4H-silicon carbide (P6₃mc, no. 186), Fᵢ–Ge_Si, 4H structure, charge state -1, at the silicon site coordinated by 4 carbon atoms at 1.88 to 1.89 Å by r²SCAN (remark: such values missed their lab check) → C 1s ΔBE (initial state, defective minus perfect crystal, 2-atom average at 1.7 Å from the defect center) -0.44 eV, Si 2p ΔBE (initial state, defective minus perfect crystal, 2-atom average at 2.2 Å from the defect center) -0.23 eV, initial-state ΔBE(C 1s) vs. defect-free crystal (single atom at r = 2.5 Å from defect center) -0.77 eV, Si 2p ΔBE (initial state, defective minus perfect crystal, 2-atom average at 2.6 Å from the defect center) -0.38 eV, initial-state ΔBE(C 1s) vs. defect-free crystal (single atom at r = 2.7 Å from defect center) -0.21 eV, initial-state ΔBE(C 1s) vs. defect-free crystal (single atom at r = 2.8 Å from defect center) -0.54 eV